Calculated properties

Task: estimate the HSE06 result for AgInGe2O6 in C2/c.
Answer: theoretical least direct gap 2.92 eV, theoretical band gap with spin-orbit coupling 2.85 eV, density 5.91 g/cm³ and energy above competing phases -4 meV/atom

Task: estimate the HSE06 result for NaAg2Mg2Ga3S8 in Pc.
Answer: theoretical band gap 2.9 eV